DFT results

crystal & system & method & remark & result \\
\hline
hydroxyl-covered monoclinic HfO₂(-111) with OH densities of 2.3 nm⁻² (terminal) and 2.3 nm⁻² (bridging) & C atom (in C4H13N2OSn; bonded to 3 H and N; one of 4 alike) of the adsorbed product of the step O-Sn(NMe2)3* + H2O → O-Sn(NMe2)2(OH)* + HNMe2 (earlier: Sn(NMe2)4 binds at O-H and loses NMe2 as HNMe2), adsorbate coverage of 0.76 per nm² & HSE06 ΔSCF on r2SCAN+rVV10 geometries & not checked against measurements; the product may have lower forms & C 1s CLS w.r.t. C coordinated to 3 H and 1 N in a free Sn(NMe2)4 molecule -0.09 eV \\
α-cristobalite SiO₂(101) with 4.9 Q³ silanols/nm² & C atom (in C6H17HfN2S; bonded to 3 H and N; one of 2 alike) of the adsorbed product of the step O-Hf(NEtMe)3* + H2S → O-Hf(NEtMe)2(SH)* + HNEtMe (earlier: Hf(NEtMe)4 binds at O-H and loses NEtMe as HNEtMe), adsorbate coverage of 0.61 per nm² & HSE06 ΔSCF on r2SCAN+rVV10 geometries & not checked against measurements; the product may have lower forms & core-level C 1s binding-energy shift relative to C bonded to 3 H and N in gaseous Hf(NEtMe)4, a mean over 4 such atoms -0.20 eV \\